Computed values

CeHf7O16 in P1, #1
functional: the Bethe-Salpeter equation for an X-ray absorption spectrum (on r²SCAN's bands)
remark: at one of O's 16 sites
O K-edge XANES first-peak cross section (BSE): 0.88 Mb

U2Fe3Si in P6_3/mmc, #194
functional: r2SCAN
density ρ: 12.42 g/cm^3
energy above the lowest-energy combination of other phases: -16 meV per atom
cohesive energy: 5.15 eV per atom
DOS at E_F: 1.11 per eV per atom

Hf5BN4 in Cmcm, #63
functional: r2SCAN
density ρ: 13.47 g/cm^3
energy above the lowest-energy combination of other phases: 51 meV per atom
cohesive energy: 7.44 eV per atom
DOS at E_F: 0.29 per eV per atom

CaIr2P2 in P3221
functional: HSE06
calculated VBM–CBM gap: 0.72 eV

BaTi4Se8 in R-3m
functional: r²SCAN+rVV10
average volume per atom: 27.0 Å³/atom

YMoO3 in Pnma, #62
functional: r2SCAN
remark: without LO-TO splitting
maximum zone-center phonon frequency (no LO-TO splitting): 644 cm⁻¹

NaNbS2 in P6_3/mmc, #194, carriers: electrons
functional: PBEsol, with HSE06's band energies
best-axis electron mobility from a full-matrix-element calculation: 130 cm²/Vs
in-plane (basal) mobility of electrons in a uniaxial crystal: 96 cm²/Vs
mobility of electrons along the unique axis c of a uniaxial crystal: 130 cm²/Vs
weighted electron mobility μ(m*_DOS/m_e)^(3/2): 340 cm²/Vs
electron transport lifetime τ_tr: 38 fs
absolute value of the Seebeck coefficient S at n = 10¹⁸ cm⁻³ (n-type, same model): 530 uV/K

tetradymite-type Hf2PTe2, gap: HSE06
functional: Meep, on r²SCAN
best focus (BF) difference between two pitches on the photomask: 5.7 nm
contrast of the reticle's dense line/space pattern: 97.7 %